DFT results

Calculations on Mg2SnSiP4 in I-4, no. 82 with r2SCAN+rVV10 yield a shear elastic modulus of 33 GPa and a Young's modulus of 85 GPa.

Calculations on Rb3GdBr6 in C2, no. 5 with r2SCAN+rVV10 yield a shear elastic modulus of 4 GPa and a Young's modulus of 11 GPa.

Calculations on Mg5Au2Cd4 in Pbam with r²SCAN yield a shear elastic modulus of 27 GPa and a Young's modulus of 71 GPa.

With r2SCAN+rVV10, we obtain for Mg3ZnS4 in P-43m, no. 215 a shear elastic modulus of 23 GPa and a Young's modulus of 62 GPa.

With r2SCAN+rVV10, we obtain for Ba3ZnB5O10(PO4) in Pmn21, no. 31 a shear elastic modulus of 44 GPa and a Young's modulus of 114 GPa.

With r²SCAN, we obtain for Re2Si in I4/mmm, no. 139 a shear elastic modulus of 167 GPa and a Young's modulus of 431 GPa.

With r²SCAN, we obtain for GdY3Te4I4 in Cmm2, no. 35 a shear elastic modulus of 11 GPa and a Young's modulus of 26 GPa.

Calculations on Ni7GaSi16 in Fm-3m, no. 225 with r²SCAN yield a shear elastic modulus of 41 GPa and a Young's modulus of 113 GPa.

Calculations on Sc5InN4 in R-3m with r²SCAN yield a shear elastic modulus of 111 GPa and a Young's modulus of 269 GPa.

Calculations on TaNi9Sb2 in P4/mmm, no. 123 with PBEsol yield a shear elastic modulus of 75 GPa and a Young's modulus of 200 GPa.

With PBEsol, we obtain for Ta2GaC MAX phase in P63/mmc a shear elastic modulus of 124 GPa and a Young's modulus of 311 GPa.

With PBEsol, we obtain for Pd13Al2 in P-1, no. 2 a shear elastic modulus of 55 GPa and a Young's modulus of 150 GPa.

Calculations on TmNbSi in P4/nmm, no. 129 with r²SCAN yield a shear elastic modulus of 54 GPa and a Young's modulus of 139 GPa.

Calculations on Bi2SnTe4 in R-3m, no. 166 with r2SCAN+rVV10 yield a shear elastic modulus of 16 GPa and a Young's modulus of 42 GPa.

Calculations on BaBe2Si2O7 in Pmn21 with r²SCAN yield a shear elastic modulus of 70 GPa and a Young's modulus of 168 GPa.

Calculations on La2Th2Ir6O19 in C2, no. 5 with r²SCAN yield a shear elastic modulus of 66 GPa and a Young's modulus of 173 GPa.

With r2SCAN+D4, we obtain for HfTe5 in Cmcm, no. 63 a shear elastic modulus of 12 GPa and a Young's modulus of 30 GPa.

Calculations on pyrite-type OsSe2 with r²SCAN yield a shear elastic modulus of 118 GPa and a Young's modulus of 289 GPa.

Calculations on Tb3Cu20Sb11 in F-43m, no. 216 with r²SCAN yield a shear elastic modulus of 28 GPa and a Young's modulus of 77 GPa.

With r²SCAN, we obtain for V6GeSi in Pm-3, no. 200 (treated as non-magnetic) a shear elastic modulus of 56.1 GPa and a Young's modulus of 154 GPa.

With r²SCAN, we obtain for Zr2Ru in P4/mmm, no. 123 a shear elastic modulus of 69 GPa and a Young's modulus of 178 GPa.

With r²SCAN, we obtain for KSnTe2 in I4/mcm, no. 140 a shear elastic modulus of 10 GPa and a Young's modulus of 25 GPa.

Calculations on SmZn2Ga2 in I4/mmm, no. 139 with r²SCAN yield a shear elastic modulus of 56 GPa and a Young's modulus of 139 GPa.

Calculations on K2Mn3I8 in R-3m with r2SCAN+U+rVV10 yield a shear elastic modulus of 8 GPa and a Young's modulus of 20 GPa.